DFT results

- monoclinic (P21/c) ZrO2 with Sc on 12.5% of the cation sites and compensating vacancies on 3.12% of the O sites, stress-free, one quasi-random Zr28Sc4O62 cell: HSE06 on r2SCAN+rVV10 geometries (remark: not checked against measurements; the polar phase is strongly distorted) highest filled level relative to the polar Pca21 phase's (aligned at the anions) 0.03 eV, lowest empty level relative to the polar Pca21 phase's (aligned at the anions) -0.23 eV
- ZrO2 in the monoclinic P21/c structure, cation sublattice 12.5% occupied by Nb and 3.12% vacant to compensate the dopant charge, stress-free, one quasi-random Zr27Nb4O64 cell: HSE06 on r2SCAN+rVV10 geometries (remark: not checked against measurements) highest filled level relative to the polar Pca21 phase's (aligned at the anions) -0.09 eV, lowest empty level relative to the polar Pca21 phase's (aligned at the anions) 0.05 eV
- antipolar orthorhombic Hf0.5Zr0.5O2 (space group Pbca) in which aluminum and titanium substitute for 12.5% and 6.25% of the cations, respectively, and 3.12% of the oxygen sites are left empty to compensate, stress-free, one quasi-random Hf13Zr13Al4Ti2O62 cell: HSE06 on r2SCAN+rVV10 geometries (remark: not checked against measurements; a more distorted form of the stress-free polar phase is lower) highest filled level relative to the polar Pca21 phase's (aligned at the anions) 0.00 eV, lowest empty level relative to the polar Pca21 phase's (aligned at the anions) -0.04 eV
- antipolar orthorhombic (Pbca) ZrO2 with La on 3.12% of the cation sites, Al on 3.12% of the cation sites and compensating vacancies on 1.56% of the O sites, stress-free, one quasi-random Zr30LaAlO63 cell: HSE06 on r2SCAN+rVV10 geometries (remark: not checked against measurements) highest filled level relative to the polar Pca21 phase's (aligned at the anions) -0.05 eV, lowest empty level relative to the polar Pca21 phase's (aligned at the anions) 0.14 eV
- monoclinic ZrO2 of space group P21/c doped with Al (6.25% of cation sites) and Ge (3.12% of cation sites), compensated by vacancies on 1.56% of O sites, stress-free, one quasi-random Zr29Al2GeO63 cell: HSE06 on r2SCAN+rVV10 geometries (remark: not checked against measurements; the polar phase is strongly distorted) highest filled level relative to the polar Pca21 phase's (aligned at the anions) 0.09 eV, lowest empty level relative to the polar Pca21 phase's (aligned at the anions) -0.04 eV
- tetragonal (P42/nmc) ZrO2 with Be on 3.12% of the cation sites and compensating vacancies on 1.56% of the O sites, stress-free, one quasi-random Zr31BeO63 cell: HSE06 on r2SCAN+rVV10 geometries (remark: not checked against measurements) highest filled level relative to the polar Pca21 phase's (aligned at the anions) -0.09 eV, lowest empty level relative to the polar Pca21 phase's (aligned at the anions) 0.40 eV
- monoclinic HfO2 of space group P21/c doped with Al (6.25% of cation sites) and Y (6.25% of cation sites), compensated by vacancies on 3.12% of O sites, stress-free, one quasi-random Hf28Al2Y2O62 cell: HSE06 on r2SCAN+rVV10 geometries (remark: not checked against measurements; the polar phase is strongly distorted) highest filled level relative to the polar Pca21 phase's (aligned at the anions) 0.07 eV, lowest empty level relative to the polar Pca21 phase's (aligned at the anions) -0.32 eV
- monoclinic P21/c phase of ZrO2 with 6.25% of its cations replaced by La, one adjacent cation plane after another along the c axis of the polar phase, and 1.56% of its O atoms removed for charge neutrality, stress-free, Zr30La2O63 cell: HSE06 on r2SCAN+rVV10 geometries (remark: not checked against measurements) highest filled level relative to the polar Pca21 phase's (aligned at the anions) -0.02 eV, lowest empty level relative to the polar Pca21 phase's (aligned at the anions) -0.09 eV